Simulation summary

formula & case & method & remark & result \\
\hline
amorphous InGaZnO4 (cooled at 3 K/ps) & O atom (bonded to 1 In, 1 Ga and 2 Zn; 3.22 Å from the defect) at an O vacancy holding one H (charge +1; as H on metal; the missing O was bonded to 1 In, 1 Ga and 2 Zn; nearest metals Zn at 1.8 Å, In at 2.2 Å, Zn at 2.3 Å, Zn at 3.0 Å and Ga at 3.1 Å) & DFT-r2SCAN & such values missed their lab check; a learned potential made the glass & ¹⁷O quadrupolar coupling constant C_Q 2.35 MHz; quadrupolar asymmetry parameter ηQ 0.42 \\
amorphous indium gallium zinc oxide with an atomic ratio of In:Ga:Zn = 2:2:1 & O atom (bonded to 2 In and 1 Ga; 2.34 Å from the defect) at interstitial H (charge +1; as a hydroxyl; nearest metals In at 2.6 Å, In at 2.8 Å, In at 2.9 Å, In at 3.0 Å and Ga at 3.1 Å) & LAK on r2SCAN geometries & such values missed their lab check; a learned potential made the glass & ¹⁷O quadrupolar coupling constant C_Q 5.63 MHz \\
amorphous indium gallium zinc oxide with an atomic ratio of In:Ga:Zn = 10:1:1 & O atom (bonded to 3 In; 2.69 Å from the defect) at an O vacancy (charge 0; the missing O was bonded to 3 In; nearest metals In at 1.4 Å, In at 2.1 Å, In at 2.2 Å, In at 3.2 Å and In at 3.6 Å) & DFT-r2SCAN & such values missed their lab check; a learned potential made the glass & ¹⁷O quadrupolar coupling constant C_Q 4.62 MHz; quadrupolar asymmetry parameter ηQ 0.42 \\